DFT results

compound	theory	remark	result	measured
AlSb₀.₁₂₅As₀.₈₇₅–GaSb₀.₅₆₂₅As₀.₄₃₇₅ heterointerface, (001) orientation, at the in-plane lattice constant of InP	HSE06 + SOC	-	conduction-band edge of the second layer above that of the first layer -0.106 eV; valence-band edge of the first layer above that of the second layer -0.738 eV; calculated band gap Eg of the first layer 1.54 eV; calculated band gap Eg of the second layer 0.693 eV	-
LaScO3–Ag0.5K0.5TaO3 heterointerface, (001) orientation, at the in-plane lattice constant of Ag0.5K0.5TaO3	a dielectric-dependent hybrid + SOC	this method failed a lab check: barrier for electrons	conduction-band edge of the second layer above that of the first layer -2.42 eV	-
ZnO–Mg₀.₀₆₂₅Cd₀.₁₂₅Zn₀.₈₁₂₅O heterointerface, (101̄0) orientation, at the in-plane lattice constant of ZnO	HSE06 + SOC	-	conduction-band edge of the second layer above that of the first layer -0.193 eV; calculated band gap Eg of the first layer 2.47 eV; calculated band gap Eg of the second layer 2.25 eV	-
ZnTe–Zn₀.₁₈₇₅Mg₀.₈₁₂₅Se₀.₅Te₀.₅ heterointerface, (001) orientation, at the in-plane lattice constant of ZnTe	HSE06 + SOC	-	conduction-band edge of the second layer above that of the first layer -0.189 eV; valence-band edge of the first layer above that of the second layer 0.878 eV; calculated band gap Eg of the first layer 1.99 eV; calculated band gap Eg of the second layer 2.68 eV	-
Si₀.₇₅Ge₀.₁₂₅Sn₀.₁₂₅–Ge heterointerface, (001) orientation, at the in-plane lattice constant of Ge	HSE06 + SOC	-	conduction-band edge of the second layer above that of the first layer 0.384 eV; valence-band edge of the first layer above that of the second layer -0.353 eV; calculated band gap Eg of the first layer 0.684 eV; calculated band gap Eg of the second layer 0.716 eV	-
GaSb–InAs heterointerface, (110) orientation, at the in-plane lattice constant of InAs	HSE06 + SOC	-	conduction-band edge of the second layer above that of the first layer -0.946 eV; valence-band edge of the first layer above that of the second layer 0.627 eV; calculated band gap Eg of the first layer 0.619 eV; calculated band gap Eg of the second layer 0.300 eV	the interface of GaSb with InAs: valence band offset 0.51 eV (GaSb's edge is the higher, 300 K, from measured broken-gap overlap plus InAs gap); the interface of InAs with GaSb: conduction band offset 0.88 eV (GaSb's edge is the higher, 300 K)
Sn0.03125Si0.96875–Ge0.75Si0.25 heterointerface, (001) orientation, at the in-plane lattice constant of Ge0.75Si0.25	HSE06 + SOC	-	conduction-band edge of the second layer above that of the first layer 0.623 eV; valence-band edge of the first layer above that of the second layer -0.357 eV; calculated band gap Eg of the first layer 0.659 eV; calculated band gap Eg of the second layer 0.925 eV	-
Al₀.₂₅Ga₀.₇₅As₀.₅P₀.₅–Ga₀.₆₈₇₅Al₀.₃₁₂₅As heterointerface, (001) orientation, at the in-plane lattice constant of In₀.₁₈₇₅Ga₀.₈₁₂₅P	HSE06 + SOC	-	conduction-band edge of the second layer above that of the first layer 0.0155 eV; valence-band edge of the first layer above that of the second layer -0.290 eV; calculated band gap Eg of the first layer 1.99 eV; calculated band gap Eg of the second layer 1.72 eV	-
Ge–Ge₀.₁₅₆₂₅Si₀.₈₄₃₇₅ heterointerface, (001) orientation, at the in-plane lattice constant of Si₀.₃₁₂₅Ge₀.₆₈₇₅	HSE06 + SOC	-	conduction-band edge of the second layer above that of the first layer -0.590 eV; valence-band edge of the first layer above that of the second layer 0.611 eV; calculated band gap Eg of the first layer 0.699 eV; calculated band gap Eg of the second layer 0.721 eV	-
In₀.₁₈₇₅Al₀.₆₂₅Ga₀.₁₈₇₅As–GaP₀.₀₆₂₅As₀.₉₃₇₅ heterointerface, (001) orientation, at the in-plane lattice constant of GaAs	HSE06 + SOC	-	conduction-band edge of the second layer above that of the first layer -0.213 eV; valence-band edge of the first layer above that of the second layer -0.264 eV; calculated band gap Eg of the first layer 1.83 eV; calculated band gap Eg of the second layer 1.35 eV	-
ZnTe₀.₀₆₂₅Se₀.₉₃₇₅–MgS heterointerface, (110) orientation, at the in-plane lattice constant of Hg₀.₀₆₂₅Mg₀.₉₃₇₅S	HSE06 + SOC	-	conduction-band edge of the second layer above that of the first layer 0.591 eV; valence-band edge of the first layer above that of the second layer 1.74 eV; calculated band gap Eg of the first layer 2.18 eV; calculated band gap Eg of the second layer 4.51 eV	-
GaAs/In0.3125Al0.5625Ga0.125As on GaAs(001)	HSE06 + SOC	-	conduction-band edge of the second layer above that of the first layer 0.239 eV; valence-band edge of the first layer above that of the second layer 0.180 eV; calculated band gap Eg of the first layer 1.30 eV; calculated band gap Eg of the second layer 1.72 eV	-
β-AlGaO₃–β-Ga₁.₅Al₀.₅O₃ heterointerface, (001) orientation, at the in-plane lattice constant of β-AlGaO₃	a dielectric-dependent hybrid + SOC	-	conduction-band edge of the second layer above that of the first layer -0.532 eV; calculated band gap Eg of the first layer 6.35 eV; calculated band gap Eg of the second layer 5.66 eV	-
β-AlGa₀.₇₅In₀.₂₅O₃–β-Ga₁.₅Al₀.₅O₃ heterointerface, (001) orientation, at the in-plane lattice constant of β-Ga₂O₃	a dielectric-dependent hybrid + SOC	-	conduction-band edge of the second layer above that of the first layer -0.166 eV; calculated band gap Eg of the first layer 5.71 eV; calculated band gap Eg of the second layer 5.39 eV	-
In0.8125Ga0.1875As0.4375P0.5625/InP on GaP0.25Sb0.75(110)	HSE06 + SOC	-	conduction-band edge of the second layer above that of the first layer 0.156 eV; valence-band edge of the first layer above that of the second layer 0.221 eV; calculated band gap Eg of the first layer 0.876 eV; calculated band gap Eg of the second layer 1.25 eV	-
In₀.₁₈₇₅Al₀.₁₂₅Ga₀.₆₈₇₅As₀.₅P₀.₅–GaP₀.₁₈₇₅As₀.₈₁₂₅ heterointerface, (001) orientation, at the in-plane lattice constant of GaAs	HSE06 + SOC	-	conduction-band edge of the second layer above that of the first layer -0.111 eV; valence-band edge of the first layer above that of the second layer -0.207 eV; calculated band gap Eg of the first layer 1.78 eV; calculated band gap Eg of the second layer 1.46 eV	-
Si0.09375Ge0.90625/Zn0.75Mg0.25S0.5Se0.3125Te0.1875 on GaAs(110)	HSE06 + SOC	this method failed a lab check: barrier for electrons	conduction-band edge of the second layer above that of the first layer 0.130 eV	-
In₀.₂₅Ga₀.₇₅As₀.₃₁₂₅Sb₀.₆₈₇₅–In₀.₁₂₅Ga₀.₈₇₅As₀.₁₂₅Sb₀.₈₇₅ heterointerface, (001) orientation, at the in-plane lattice constant of InAs	HSE06 + SOC	-	conduction-band edge of the second layer above that of the first layer 0.170 eV; valence-band edge of the first layer above that of the second layer -0.0838 eV; calculated band gap Eg of the first layer 0.336 eV; calculated band gap Eg of the second layer 0.422 eV	-
Zn0.4375Cd0.5625S/Zn0.875Mg0.125S on Zn0.375Mg0.625S(001)	HSE06 + SOC	-	conduction-band edge of the second layer above that of the first layer 0.738 eV; valence-band edge of the first layer above that of the second layer 0.0413 eV; calculated band gap Eg of the first layer 2.49 eV; calculated band gap Eg of the second layer 3.27 eV	-
ZnTe₀.₁₂₅S₀.₈₇₅–ZnSe₀.₃₇₅S₀.₆₂₅ heterointerface, (001) orientation, at the in-plane lattice constant of Zn₀.₉₃₇₅Cd₀.₀₆₂₅S	HSE06 + SOC	-	conduction-band edge of the second layer above that of the first layer 0.00834 eV; valence-band edge of the first layer above that of the second layer 0.225 eV; calculated band gap Eg of the first layer 2.63 eV; calculated band gap Eg of the second layer 2.87 eV	-
Hg0.5Mg0.5S0.3125Se0.125Te0.5625/CdSe0.875Te0.125 on Zn0.25Mg0.75Te(001)	HSE06 + SOC	-	conduction-band edge of the second layer above that of the first layer -0.152 eV; valence-band edge of the first layer above that of the second layer 0.151 eV; calculated band gap Eg of the first layer 1.12 eV; calculated band gap Eg of the second layer 1.12 eV	-
In₀.₁₂₅Al₀.₈₁₂₅Ga₀.₀₆₂₅As₀.₀₆₂₅P₀.₉₃₇₅–AlP heterointerface, (001) orientation, at the in-plane lattice constant of In₀.₁₂₅Al₀.₈₁₂₅Ga₀.₀₆₂₅As₀.₀₆₂₅P₀.₉₃₇₅	HSE06 + SOC	-	conduction-band edge of the second layer above that of the first layer -0.171 eV; valence-band edge of the first layer above that of the second layer 0.145 eV; calculated band gap Eg of the first layer 2.15 eV; calculated band gap Eg of the second layer 2.13 eV	-
In0.8125Al0.1875Sb/In0.875Al0.125Sb on InSb(001)	HSE06 + SOC	-	conduction-band edge of the second layer above that of the first layer -0.0571 eV; valence-band edge of the first layer above that of the second layer -0.0174 eV; calculated band gap Eg of the first layer 0.309 eV; calculated band gap Eg of the second layer 0.234 eV	-
Ga₀.₈₁₂₅Al₀.₁₈₇₅N–Ga₀.₁₈₇₅Al₀.₈₁₂₅N heterointerface, (0001) orientation, at the in-plane lattice constant of AlN	HSE06 + SOC	-	conduction-band edge of the second layer above that of the first layer 0.840 eV; calculated band gap Eg of the first layer 3.69 eV; calculated band gap Eg of the second layer 5.18 eV	-
Sn₀.₁₂₅Ge₀.₈₇₅–Si₀.₃₁₂₅Ge₀.₅₉₃₇₅Sn₀.₀₉₃₇₅ heterointerface, (001) orientation, at the in-plane lattice constant of Ge₀.₉Sn₀.₁	HSE06 + SOC	-	conduction-band edge of the second layer above that of the first layer 0.151 eV; valence-band edge of the first layer above that of the second layer 0.220 eV; calculated band gap Eg of the first layer 0.280 eV; calculated band gap Eg of the second layer 0.651 eV	-
In₀.₁₂₅Ga₀.₈₇₅As₀.₅₆₂₅P₀.₄₃₇₅–Ga₀.₁₈₇₅Al₀.₈₁₂₅As heterointerface, (001) orientation, at the in-plane lattice constant of AlAs₀.₉₃₇₅P₀.₀₆₂₅	HSE06 + SOC	-	conduction-band edge of the second layer above that of the first layer 0.105 eV; valence-band edge of the first layer above that of the second layer 0.311 eV; calculated band gap Eg of the first layer 1.56 eV; calculated band gap Eg of the second layer 1.97 eV	-
Ga₀.₅₆₂₅Al₀.₄₃₇₅N–AlN heterointerface, (0001) orientation, at the in-plane lattice constant of AlN	HSE06 + SOC	-	conduction-band edge of the second layer above that of the first layer 0.896 eV; calculated band gap Eg of the first layer 4.26 eV; calculated band gap Eg of the second layer 5.64 eV	-
Ga₀.₈₇₅In₀.₁₂₅P–In₀.₂₅Al₀.₃₇₅Ga₀.₃₇₅P heterointerface, (001) orientation, at the in-plane lattice constant of Al₀.₃₇₅Ga₀.₆₂₅P	HSE06 + SOC	-	conduction-band edge of the second layer above that of the first layer -0.246 eV; valence-band edge of the first layer above that of the second layer 0.148 eV; calculated band gap Eg of the first layer 2.13 eV; calculated band gap Eg of the second layer 2.03 eV	-
Si0.25Ge0.75/Si0.875Sn0.125 on Ge(001)	HSE06 + SOC	-	conduction-band edge of the second layer above that of the first layer -0.402 eV; calculated band gap Eg of the first layer 0.788 eV	-
In₀.₂₅Al₀.₁₂₅Ga₀.₆₂₅As–Al₀.₃₇₅Ga₀.₆₂₅As₀.₉₃₇₅Sb₀.₀₆₂₅ heterointerface, (001) orientation, at the in-plane lattice constant of GaAs	HSE06 + SOC	-	conduction-band edge of the second layer above that of the first layer 0.376 eV; valence-band edge of the first layer above that of the second layer 0.120 eV; calculated band gap Eg of the first layer 1.16 eV; calculated band gap Eg of the second layer 1.65 eV	-
Ge–Ge0.6875Si0.3125 heterointerface, (001) orientation, at the in-plane lattice constant of Ge0.6875Si0.3125	HSE06 + SOC	-	conduction-band edge of the second layer above that of the first layer -0.0923 eV; valence-band edge of the first layer above that of the second layer 0.324 eV; calculated band gap Eg of the first layer 0.699 eV; calculated band gap Eg of the second layer 0.931 eV	-
In₀.₁₈₇₅Al₀.₁₂₅Ga₀.₆₈₇₅As–Al₀.₇₅Ga₀.₂₅As₀.₈₁₂₅Sb₀.₁₈₇₅ heterointerface, (001) orientation, at the in-plane lattice constant of GaAs	HSE06 + SOC	-	conduction-band edge of the second layer above that of the first layer 0.261 eV; valence-band edge of the first layer above that of the second layer 0.0684 eV; calculated band gap Eg of the first layer 1.23 eV; calculated band gap Eg of the second layer 1.56 eV	-